Simulation summary

| formula | symmetry | case | method | remark | isotropic ²⁹Si hyperfine coupling a [MHz] | axial ²⁹Si hyperfine coupling b (A∥ = a + 2b) [MHz] |
|---|---|---|---|---|---|---|
| c-Si | - | $\mathrm{Ge_{Si}}$-$\mathrm{N_{Si}}$ pair, charge 0, spin 1/2, about C3v symmetry, nucleus: Si with 4 Si at 2.35 Å, 3.77 Å from the atom with the most spin, mean of 3 alike | r2SCAN on HSE06 geometries | sensitive to the k-mesh; the isotropic part lacks core polarization | -30.8 | -3.86 |
| 4H-SiC | - | $\mathrm{P_{C}}$-$\mathrm{V_{C}}$ pair, 4H polytype, charge 0, spin 1/2, on the hexagonal site of C and the quasi-cubic site of C, about Cs symmetry, nucleus: Si with 4 C at 1.88 to 1.89 Å, 3.11 Å from the atom with the most spin, mean of 2 alike | r2SCAN on HSE06 geometries | this charge is never the stable one; the isotropic part lacks core polarization | -9.99 | -0.74 |
| α-quartz SiO$_{2}$ | #154 | $\mathrm{F_{i}}$-$\mathrm{H_{i}}$ pair, charge -1, spin 1/2, about C1 symmetry, nucleus: Si with 4 O at 1.66 to 1.72 Å and 1 F at 1.70 Å, 2.18 Å from the atom with the most spin | HSE06 | this charge is never the stable one; the isotropic part lacks core polarization | 17.8 | -0.92 |
| beta-Si$_{3}$N$_{4}$ | #176 | $\mathrm{B_{Si}}$-$\mathrm{C_{N}}$ pair, charge +1, spin 1/2, on the N site with 3 Si at a mean 1.73 Å, about C1 symmetry, nucleus: Si with 3 N at 1.72 to 1.73 Å and 1 C at 1.88 Å, 1.88 Å from the atom with the most spin | r2SCAN on HSE06 geometries | the isotropic part lacks core polarization | 38.0 | -2.37 |